OH adsorbed on Mo(110) precovered with 1.7 (CH3)3CN per nm², 1.75 nm² cell by r2SCAN+rVV10//rev-vdW-DF2 (remark: the same calculation in rev-vdW-DF2 missed its lab check on clean surfaces; the clean surface's cell may differ in width) -> change in adsorption energy from the clean surface (positive if weaker) 0.01 eV
H2* on PhEt-covered Ru(0001) (1.9 PhEt nm⁻²), 1.59 nm² cell, PhEt: ethylbenzene by r2SCAN+rVV10//rev-vdW-DF2 (remark: the same calculation in rev-vdW-DF2 missed its lab check on clean surfaces; an adsorbed state may be short-lived; it may split as it lands; the clean surface's cell may differ in width) -> change in adsorption energy from the clean surface (positive if weaker) 0.11 eV